First-principles data

Formula, Space group, System, Theory, Remark, Result
rutile TiO2 with 1 Pb for Ti and 2 Ta for Ti in 16 formula units, -, "lowest arrangement found, stress-free, space group P1, the ideal rutile cell's axes a ≤ b", PBEsol on r²SCAN+rVV10 geometries, not checked against measurements; the rutile cell can't hold a distortion that may lower it, mean Born effective charge Z*_aa of Ti 6.04 e; average Z*_bb(Ti) 6.09 e; ⟨Z*_cc⟩ of Ti 7.12 e; mean Born effective charge Z*_aa of Ta 7.43 e; average Z*_bb(Ta) 7.22 e; ⟨Z*_cc⟩ of Ta 8.77 e
rutile SnO2, P42/mnm, "Be on Sn's site, charge -2, Be relaxed off the site, no free-carrier scattering, 1e20 defects/cm³", PBEsol (partly with r²SCAN force constants) + T-matrix and Boltzmann transport, the same calculation in r2SCAN missed its lab check on dopants that give free carriers; the defect's scattering is probably a little low, lattice thermal conductivity perpendicular to the c axis at 300 K 19.5 W m⁻¹ K⁻¹; lattice contribution to the thermal conductivity in the c direction at 300 K 27.5 W m⁻¹ K⁻¹
"initially bare Rh(111), after adsorbing 24.1 O per nm²", -, "reaction 1/2 O2(g) → O(surface), 0.75 nm² cell", rev-vdW-DF2//r²SCAN+rVV10, "r2SCAN+rVV10 missed its lab check; a rebuilt layer, which a real surface needn't reach; r2SCAN+rVV10's magnetism here may be an artefact", "avg. reaction energy, zero to current coverage -1.30 eV; incremental reaction energy, averaged from 16.1 per nm² up to this coverage -1.22 eV"
GaSb, F-43m, "interstitial O at the Ga core of the 30° Shockley partial, Burgers vector 1/6⟨112⟩, line along ⟨110⟩, glide plane (111), core structure: glide set, with its core atoms paired along the line, one defect per 17.3 Å of line", r2SCAN, -, "nearest-neighbour distance of O in the bulk, charge state 0 1.81 Å; Löwdin partial charge of O in the bulk for the 0 charge state -0.79 e; bulk defect relaxation volume (q = 0) 14.4 Å³"
hafnium mononitride (HfN), Fm-3m, "vacancy-assisted Cr migration, occupying the Hf lattice site, associated with a missing Hf atom", optB86b-vdW on r²SCAN geometries, -, μ(Cr) at the transition state 1.29 Bohr magnetons
rutile titania, P42/mnm, "Rh at the Ti position, charge +2, spin 3/2, about C2 symmetry, nucleus: O with 3 Ti at 1.94 to 1.99 Å, 3.44 Å from the atom with the most spin, mean of 2 alike", DD-PBE0 on HSE06 geometries, the ground state is unsure, isotropic ¹⁷O hyperfine constant A_iso -1.40 MHz; electron–nuclear dipolar coupling constant T for ¹⁷O (A∥ = A_iso + 2T) -2.13 MHz; net spin within the atom's Voronoi cell 0.040 electrons
amorphous In-Ga-Zn oxide (In:Ga:Zn = 2:3:1), -, "O atom (of a hydroxyl; neighbours Ga at 1.88 Å (which has 4 O), In at 2.15 Å (6 O); H at 0.988 Å; 0.99 Å from the defect) at interstitial H (charge +1; as a hydroxyl; nearest metals Ga at 2.4 Å, In at 2.5 Å, Ga at 2.5 Å, Ga at 2.8 Å and Ga at 3.0 Å)", LAK with a full core hole on r²SCAN geometries, such values missed their lab check; a learned potential made the glass; includes a lasting rearrangement of the glass, "ΔE_onset (O K-edge XAS, relative to the same atom without the defect) 1.96 eV; shift of the intensity-weighted mean energy of the O K-edge absorption vs. the same atom with the defect absent 0.87 eV"
amorphous indium-zinc oxide (1:2 In:Zn), -, "O atom (bonded to 3 In and 1 Zn; to 2 In and 2 Zn without the defect; 1.91 Å from the defect) at an O vacancy holding two H (charge +2; as one H on metal and a hydroxyl; the missing O was bonded to 1 In and 3 Zn; nearest metals Zn at 1.7 Å, In at 1.9 Å, Zn at 2.2 Å, Zn at 2.7 Å and In at 3.3 Å)", HSE06 on r²SCAN geometries, such values missed their lab check; a learned potential made the glass, ¹⁷O C_Q 2.90 MHz
amorphous indium-gallium oxide (1:1 In:Ga), -, "O atom (bonded to 4 Ga; 3.18 Å from the defect) at an O vacancy (charge +2; the missing O was bonded to 1 In and 2 Ga; nearest metals In at 2.4 Å, Ga at 2.9 Å, In at 3.3 Å, Ga at 3.4 Å and Ga at 3.5 Å)", r2SCAN, such values missed their lab check; a learned potential made the glass; includes a lasting rearrangement of the glass, ¹⁷O C_Q -3.81 MHz; electric-field-gradient (EFG) asymmetry η 0.25
4H-silicon carbide, -, "defect pair of Sc at the Si position and vanadium at the Si position, 4H polytype, charge -1, spin 1/2, on the quasi-cubic site of Si and the quasi-cubic site of Si, about C1 symmetry, nucleus: V with 4 C at 1.88 to 2.00 Å, part of the defect and with the most spin", PBEsol on HSE06 geometries, not checked against measurements, quadrupole coupling constant e²qQ/h for ⁵¹V -3.53 MHz
amorphous In-Ga oxide (In:Ga = 1:5), -, "In atom (bonded to 5 O; 3.61 Å from the defect) at an O vacancy holding one H (charge -1; as H on metal; the missing O was bonded to 1 In and 2 Ga; nearest metals Ga at 1.7 Å, In at 1.8 Å, Ga at 2.2 Å, Ga at 3.2 Å and Ga at 3.3 Å)", r2SCAN, "not checked against measurements; a learned potential made the glass; metals trap two of the electrons, and in HSE06 such forms are almost never as stable as charge +1; without the cell's charged background, about 0.2 eV higher per unit of positive charge; with the core hole its sign may differ", "initial-state In 1s binding energy relative to the average for indium in the defect-free film 0.09 eV; In 1s BE shift (initial state only, same atom, defective minus pristine) -0.32 eV"
β-Si3N4(0001) with surface densities of 6.0 nm⁻² for NH2 and 6.0 nm⁻² for NH, -, "band of the antisymmetric C-H stretch of CH3 bonded to N (the lower in wavenumber of 2 such; 2 modes per cell) at the reacting site after the step N-Hf(NH2)(NMe2)2* + NH3 → N-Hf(NH2)2(NMe2)* + HNMe2 (earlier: Hf(NMe2)4 binds at N-H and loses NMe2 as HNMe2, then NH3 replaces the grafted group's NMe2 with NH2, releasing HNMe2), in-plane cell area of 1.5 nm²", rev-vdW-DF2, such values missed their lab check in r2SCAN+rVV10; the product may have lower forms, intensity-weighted band center in the harmonic approximation 2855 cm-1
α-cristobalite SiO2(101) with 4.9 single silanols per nm², -, "reaction O-SiH2I* + H2O2 → O-SiHI(OH)* + H2O (oxidant's insertion; following O-H* + SiH2I2 → O-SiH2I* + HI; the grafted Si is bonded to one O of the surface), 1.63 nm² cell", transition-state theory on rev-vdW-DF2//r²SCAN+rVV10, not checked against measurements; a lower path may exist; other bonds change too, log10 of the first-order rate constant in s⁻¹ for barrier crossing from the adsorbed state at 300 °C 9.3; log10 of the first-order rate constant in s⁻¹ for barrier crossing from the adsorbed state at 400 °C 9.7
elementary step CH3O* → HCHO* + H* on the Al/Cu-terminated θ-CuAl2(101) surface, -, -, rev-vdW-DF2, this method missed its lab check, forward activation barrier from the adsorbed reactant 1.70 eV
otherwise clean (110) surface of GaAs subjected to −1.5% strain in the surface plane, -, "reaction H* + H* → H2(g) (recombinative desorption) at two bonded surface atoms (Ga-H and As-H), A = 1.31 nm² per surface cell", transition-state theory on ωB97M-V//r²SCAN+rVV10, r2SCAN+rVV10 missed its lab check on barriers; a higher saddle may lie on the way, "decadic logarithm of the kinetic constant for passing over the barrier, k in s⁻¹, at 400 °C 1.5; decadic logarithm of the kinetic constant for passing over the barrier, k in s⁻¹, at 550 °C 3.6; decadic logarithm of the kinetic constant for passing over the barrier, k in s⁻¹, at 700 °C 5.1"
SiI2 adsorbed on Mo/Si-terminated tetragonal MoSi2(110), -, -, detailed balance with unit sticking on r²SCAN+rVV10//rev-vdW-DF2, "the same calculation in rev-vdW-DF2 missed its lab check on binding energies; some starts fell apart, so it may be short-lived", lg(k_des/s⁻¹) at T = 200 °C -19.0; lg(k_des/s⁻¹) at T = 300 °C -12.7; lg(k_des/s⁻¹) at T = 400 °C -8.4
clean (100) surface of TiN, -, "C atom (in C2H5; bonded to 2 H and C, and to Ti of the surface) of the adsorbed product of the step GaEt3 → GaEt2* + Et*, surface coverage 0.86 nm⁻²", PBEsol ΔSCF on r²SCAN+rVV10 geometries, not checked against measurements; the product may have lower forms, C 1s core-level shift vs. C bonded to 3 H and C in gaseous TEGa (adsorbate-free surface work function added) -4.13 eV
w-aluminum nitride, -, "O at the N position, spin state with total moment 0 μB for defect charge +1 and 1 μB for defect charge 0", r2SCAN, one charge is never the lowest (negative U), offset ΔQ of the potential energy curve minima for charge states +1 and 0 1.96 amu^½ Å; ΔR_max between charge states +1 and 0 0.23 Å
cubic yttrium(III) oxide, -, "defect pair of Ge at the Y position and Si at the Y position, charge -2, C1 symmetry, local vibrational mode: the highest of 3, mainly a stretch of O-Si", PBEsol at r²SCAN's lattice, "its lab check passed, but had no case like this", harmonic frequency 820 cm-1
reaction Ni(iPr-amd)2* → Ni(iPr-amd)* + iPr-amd* on Al/Ni-terminated NiAl(110) precovered with 8.5 H per nm², -, "1.64 nm² cell, iPr-amd: N,N'-diisopropylacetamidinate", optB88-vdW//rev-vdW-DF2, "the same calculation in rev-vdW-DF2 missed its lab check on clean surfaces' barriers; the barrier may be far too high, as the path may not begin at the reactant's lowest pose; the surface itself rearranges; the clean surface was searched harder than the layer; DFT didn't follow the whole path; it binds differently on the clean surface", "E_TS(covered) − E_TS(clean), both relative to the gas phase 0.77 eV"
monoclinic HfO2, P21/c, "Al on Hf's site next to Nb on Hf's site, charge -1, spin 1/2, about C1 symmetry, nucleus: Nb with 7 O at 2.02 to 2.25 Å, part of the defect and with the most spin", HSE06, not checked against measurements, eQV_zz/h of the ⁹³Nb nucleus 113 MHz; EFG asymmetry (V_xx − V_yy)/V_zz 0.79
Ca (single atom) / free-standing pristine 1L 1H-MoSe2, -, TS for passing through the sheet, r²SCAN+rVV10, -, energy cost of deforming the sheet 6.50 eV
gaseous GeCl3(NSi2H6), -, name: trichloro(disilylamino)germane, binary-encounter-Bethe (BEB) theory on G0W0 levels//ωB97X-D3(BJ), not checked against measurements, total cross section for ionization by electron impact at 100 eV 22.0 Å²; total cross section for ionization by electron impact at 200 eV 16.8 Å²; total cross section for ionization by electron impact at 500 eV 9.51 Å²; total cross section for ionization by electron impact at 1000 eV 5.67 Å²
InCp + CH3OH → In(CH3O) + CpH (gas phase), -, -, transition-state theory with Eckart tunneling on ωB97M-V//ωB97X-D3(BJ), this method missed its lab check on rates, "log₁₀ reaction probability per collision (100 °C, high-pressure limit) -13.1; log₁₀ reaction probability per collision (200 °C, high-pressure limit) -11.3; log₁₀ reaction probability per collision (300 °C, high-pressure limit) -10.0; log₁₀ reaction probability per collision (400 °C, high-pressure limit) -9.1"
B diffusion along the Σ5(210)[001] symmetric tilt GB in bcc Mo, -, -, RPBE, the same calculation in r2SCAN missed its lab check, E(substitutional B) − E(most stable B state there) 0.00 eV
2H-molybdenum diselenide, -, I at the Se position, r²SCAN+rVV10 with HSE06 band edges, not converged with the cell's size; a charge may not be stable; this method missed its lab check, trap level E_t − E_v (0/-1) 1.30 eV; trap depth E_c − E_t (0/-1) 0.09 eV
hydroxylated monoclinic ZrO2 (-111) facet with 4.5 μ-OH groups per nm², -, "C atom (bonded to 2 H, C and Si) of intact adsorbed Si(nPr)Cl3, surface coverage 0.75 nm⁻²", HSE06 ΔSCF on r²SCAN+rVV10 geometries, "not checked against measurements; partly dissociated, with a bond stretched by over 18%; at best metastable, as a reacted form is lower; a bond of the surface opens", "core-level C 1s binding-energy shift (relative to C bonded to 2 H, C and Si in gaseous Si(nPr)Cl3) -2.33 eV"
added Co atom in a-SrTiO3, -, "q = +2, E_F = E_g/2 above the VBM, average of the lowest-energy sites of all cells", PBEsol on r²SCAN geometries, not checked against measurements; a learned potential made the glass, insertion energy relative to bulk Co 0.91 eV; incorporation energy relative to an isolated Co atom -4.91 eV
zinc-blende gallium(III) phosphide, F-43m, interstitial Ar atom, r2SCAN, -, "nearest-neighbour Ar–Ga distance, charge state +2 2.43 Å; nearest-neighbour Ar–Ga distance, charge state 0 2.52 Å"
amorphous HfO2 on amorphous InGaZn4O7, -, "O atom (bonded to 1 H at 0.96 Å, 2 Zn at 2.10 to 2.14 Å and 1 In at 2.28 Å; bonded to the added H; 2.5 Å into the amorphous InGaZn4O7 from the interface) at an O vacancy with added 2 H (charge +4; 1.0 Å into the amorphous InGaZn4O7 from the interface) in a stack", PBEsol ΔSCF on HSE06 geometries, atoms' shifts narrowly missed their lab check; one small model of the interface; includes a wider rearrangement of the stack; the passivant doesn't stay bonded at the defect, change in the same atom's O 1s binding energy on introducing the defect 2.37 eV; initial-state component of the O 1s CLS vs. the same atom in the defect-free cell 1.71 eV; final-state (screening) contribution to the O 1s binding energy shift relative to the same atom in the defect-free structure 0.66 eV
hexagonal gallium(III) nitride, -, "defect pair of Mn at the Ga position and an interstitial Be atom, defect charge +1, Cs point symmetry", HSE06 at r²SCAN's lattice, -, average distance between the defect Be atom and 3 neighboring N atoms 1.684 Å
Si(001)-(2×1) slab with the remaining surface sites passivated by hydrogen, -, "band of the rock of GeH3 bonded to Si (mixed with the rock of GeH3 bonded to Ge; motion of the slab's own bonds; 2 modes per cell) at the reacting site after the step Ge2H6(g) → GeH3* + GeH3* (at the two atoms of one dimer (bare Si and bare Ge)), in-plane cell area of 2.4 nm²", rev-vdW-DF2, the product may have lower forms, intensity-weighted band center in the harmonic approximation 455 cm-1